DFT results

- CaPdSi in P21/c: DFT-r2SCAN bulk modulus K 67 GPa